At the HISS level, a normal As-As bond close to the interface between Al2O3 and the As-terminated GaAs(001) surface (1.0 Å into the GaAs from interface 1, the upper As-terminated (001) face of GaAs against Al2O3, at a site bonded to 1 As + 2 Ga) (remark: one site in one model; shallow levels aren't counted) shows a lowest-energy charge state over the entire GaAs bandgap of 0.00 e.
According to RPBE on r²SCAN geometries, vacancy-assisted Mg migration in HfB2 (hafnium diboride) (P6/mmm) (substitutional on the Hf site, paired with V_Hf) (remark: the same calculation in r2SCAN missed its lab check; may not be converged with the cell's size) has a diffusion activation energy at constant vacancy concentration of 5.86 eV.
At the HSE level, Zn on Mg's site in MgO (Fm-3m) (charge +1, spin 1/2, about D2h symmetry, nucleus: Mg with 6 O at 2.06 to 2.23 Å, 2.23 Å from the atom with the most spin, mean of 2 alike) (remark: the isotropic part lacks core polarization) shows a ²⁵Mg principal hyperfine coupling constant of smallest magnitude of 1.05 MHz, an intermediate-magnitude principal value of the ²⁵Mg hyperfine tensor of 1.87 MHz and a largest-magnitude principal value of the ²⁵Mg hyperfine tensor of 1.87 MHz.
According to harmonic transition-state theory on optB88-vdW//rev-vdW-DF2, the reaction MoOF4* → MoF4* + O* on Mo(110) precovered with 10.7 CO per nm² (1.12 nm² cell) (remark: the same calculation in rev-vdW-DF2 missed its lab check on clean surfaces' barriers; the barrier may be far too high, as the path may not begin at the reactant's lowest pose; the saddle has no imaginary mode on a rigid slab; any barrier to entering the layer is left out; may be too fast, as any rise to the separated fragments isn't counted) has a log10 of the probability of reaction per impinging gas molecule at 300 °C, provided the layer does not block it of -2.3.
According to r²SCAN on HSE06 geometries, a C–C defect pair (CN–CN) in hexagonal boron nitride (at the measured lattice, charge +1, spin 1/2, about C2v symmetry, nucleus: N with 3 B at 1.44 Å, 2.59 Å from the atom with the most spin) (remark: in a test radical the isotropic part was over 25% off the all-electron value) has an isotropic hyperfine parameter A_iso of ¹⁴N of 6.52 MHz and a dipolar hyperfine coupling T of ¹⁴N (A∥ = A_iso + 2T) of 5.58 MHz.
According to HSE06 on r²SCAN geometries, an O atom (bonded to 2 In and 1 Ga; 2.99 Å from the defect) at an O vacancy holding one H (charge +1; as H on metal; the missing O was bonded to 2 In and 2 Ga; nearest metals Ga at 2.0 Å, In at 2.0 Å, In at 2.2 Å, Ga at 2.5 Å and Ga at 3.7 Å) in amorphous indium gallium oxide with an atomic In:Ga ratio of 2:1 (remark: such values missed their lab check; a learned potential made the glass) has a ¹⁷O quadrupole coupling constant (C_Q) of 5.68 MHz.
At the rev-vdW-DF2 level, SiF3/PtSi(011) (b < a < c setting, Si-terminated) with 10.1 Si/nm² preadsorbed (lateral cell area: 1.58 nm²) shows a shortest Si-Si bond length at the adsorbate/surface interface of 2.33 Å and a d(F–Si) in the adsorbate of 1.60 Å.
According to r²SCAN+rVV10, Nb 5-mer on clean Ge(100) reconstructed p(2×2) with buckled dimers (prior to any reaction with the substrate) (remark: this method missed its lab check; may include a change of the surface itself; an atom lies within the surface; rests on an intact structure that is metastable against reacting with the surface; the flat form isn't level) has an energy of the heaped or upright form relative to the flat-lying form of -1.63 eV.